Simulation summary

amorphous InZnO_x (In/Zn = 1/2), O atom (neighbours Zn at 2.05 Å (which has 4 O), Zn at 2.07 Å (4 O), Zn at 2.07 Å (5 O), In at 2.16 Å (5 O)), quenched, defect-free, sample ID 6 by LAK ΔSCF on r2SCAN geometries (remark: not checked against measurements; a learned potential made the glass) → O 1s core-level shift (CLS) from the mean O binding energy in the pristine film -0.26 eV
cubic Y₂O₃ (Ia-3, #206), substitutional Hf impurity at the Y site adjacent to a substitutional F impurity at the O site (Hf_Y–F_O), charge 0, on the Y site with 6 O at 2.25 to 2.33 Å, atom: O with 1 Hf at 2.07 Å and 3 Y at 2.33 to 2.40 Å, 2.1 Å from the defect by r2SCAN ΔSCF (remark: such values missed their lab check) → O 1s core-electron binding energy shift (ΔCEBE) relative to the pristine lattice 0.33 eV, initial-state term of ΔEB(O 1s) (defective minus perfect crystal) 0.43 eV, final-state relaxation contribution to the O 1s BE shift from the perfect-lattice value -0.10 eV
model 2 of an amorphous SiO₂ film on amorphous InGaZnO₄, O atom (bonded to 1 Si at 1.60 Å and 1 In at 2.15 Å with an angle of 130°; 4.0 Å from the defect's centre; 0.5 Å into the amorphous SiO2 from the interface) at an O vacancy with 2 N in place of 2 O beside it (charge 0; 1.3 Å into the amorphous InGaZnO4 from the interface) in a stack by r2SCAN ΔSCF on HSE06 geometries (remark: atoms' shifts narrowly missed their lab check; one small model of the interface; includes a wider rearrangement of the stack; atoms move off their sites) → XPS binding-energy shift of O 1s from the same atom's defect-free value 0.47 eV
a-HfO₂/a-InGaZnO₄ stack, O atom (bonded to 3 Hf at 2.10 to 2.13 Å; 4.4 Å from the defect's centre; 4.4 Å into the amorphous HfO2 from the interface) at interstitial O (charge -2; 5.8 Å into the amorphous HfO2 from the interface) in a stack by r2SCAN ΔSCF on HSE06 geometries (remark: atoms' shifts narrowly missed their lab check; one small model of the interface; includes a wider rearrangement of the stack; atoms move off their sites) → core-level shift (CLS) of O 1s from its mean binding energy inside the pristine (defect-free) amorphous HfO₂ 0.15 eV